Calculated properties

| compound | symmetry | system | theory | remark | total magnetic moment per cell [μB] | largest local spin magnetic moment μ_spin [μB] |
|---|---|---|---|---|---|---|
| Rb2PuO2Cl4 | C2/m | N substituting for O, 25% N | DFT-PBEsol | - | 3 | 1.637 |
| rhombohedral Al₃B₂N₅ | R3m | neutral Al vacancy defect (Vac_{Al}) (site 2 of 3), 40-atom cell | DFT-PBEsol | doubtful: the moment doesn't fit the electron count, so bands are partly filled on this k-mesh | 1.875 | 0.586 |
| monoclinic Au₂MgO₄ | C2/c | neutral Au-on-Mg antisite (Au_{Mg}), 28-atom cell | optB88-vdW | - | 0.999 | 0.416 |
| rhombohedral HNiOF | R3m | Pd substituting for Ni (Pd_{Ni}), 1 in 7 | PBEsol+U | - | 14 | 1.759 |